Computed values

Within PBEsol on HSE06 geometries, an O vacancy with added 2 H (charge +4; 2.3 Å into the amorphous In3GaZn2O8 from the interface; nearest its centre are In at 1.6 Å, O at 2.1 Å and O at 2.1 Å) in a stack of amorphous Al2O3 film on amorphous In3GaZn2O8 (remark: atoms' shifts narrowly missed their lab check; one small model of the interface; includes a wider rearrangement of the stack; an unsure alignment; the passivant doesn't stay bonded at the defect; the defect has rebonded away from its first site) is found to have a defect-induced initial-state Ga 2p core-level shift for one atom 4.8 Å from the defect center of 0.84 eV.

An N vacancy (charge +3; 1.6 Å into the GaN from the interface at the Ga face (0001) of GaN; nearest its centre are Ga at 2.4 Å, Ga at 2.4 Å and Ga at 2.4 Å) in a stack of pseudomorphic Al0.25Ga0.75N on GaN(0001) was studied in PBEsol on HSE06 geometries (remark: atoms' shifts narrowly missed their lab check; one small model of the interface; the alloy is an ordered stand-in), where its initial-state ΔBE(Ga 2p) due to the defect (avg. of 3 atoms, 2.4 Å from defect center) equals 1.93 eV, its defect-induced initial-state Ga 2p core-level shift for one atom 2.5 Å from the defect center equals 1.72 eV, its defect-caused initial-state shift of the N 1s binding energy averaged over the 3 atoms 3.2 Å from the defect's center that form the 3rd highest-valued of 3 sorts there equals 1.15 eV, its initial-state N 1s shift from the defect for the 2nd highest-valued of 3 atom sorts at 3.2 Å from the defect's centre, averaged over 6 atoms equals 1.26 eV, its initial-state N 1s binding-energy shift caused by the defect (mean over 3 atoms 3.2 Å from the defect's centre, the highest in value of 3 sorts there) equals 1.35 eV and its defect-induced initial-state Ga 2p core-level shift for one atom 3.2 Å from the defect center equals 1.16 eV.

A Ga dangling bond (backed by three N) (charge +1; 1.1 Å into the GaN from the interface at the Ga face (0001) of GaN; nearest its centre are Ga at 0.0 Å, N at 1.9 Å and N at 1.9 Å) in a stack of SiO2/GaN (polar faces) was studied in PBEsol on HSE06 geometries (remark: atoms' shifts narrowly missed their lab check; one small model of the interface), where its defect-induced initial-state Ga 2p core-level shift for one atom 0.0 Å from the defect center equals 1.79 eV, its defect-induced N 1s XPS binding energy shift in the initial-state approximation for the one atom of the lower-valued of 2 types located 1.9 Å from the center of the defect equals 0.89 eV, its defect-induced N 1s XPS binding energy shift in the initial-state approximation, averaged over the 2 atoms forming the higher-valued of 2 sets located 1.9 Å from the center of the defect equals 0.97 eV, its defect-induced initial-state N 1s core-level shift for one atom 2.9 Å from the defect center equals 0.60 eV, its initial-state ΔBE(Ga 2p) due to the defect (avg. of 2 atoms, 2.9 Å from defect center) equals 0.62 eV and its defect-induced initial-state Ga 2p core-level shift for one atom 3.0 Å from the defect center equals 0.63 eV.